DFT results

PBEsol+DMFT at 600 K, paramagnetic gives TaCoBa₄O₈ [Cmmm, orthorhombic] a largest instantaneous local moment along one axis by DMFT of 3.73 μB, a paramagnet's largest lasting local moment along one axis by DMFT of 3.7 μB and a gap of the paramagnet by DMFT of 2.8 eV.
PBE gives GdNbN2S [P3m1] a largest atomic moment of 6.74 μB, a magnetisation of 0.00 T and a lead of parallel spins over the best other order of -7 meV per magnetic atom.
r2SCAN gives ThCeAsP [I4₁md, tetragonal] a formation energy of -1.73 eV per atom.
r2SCAN gives Fe₂BaSe₂S₂ [C2/m, monoclinic] a calculated band gap of 1.09 eV.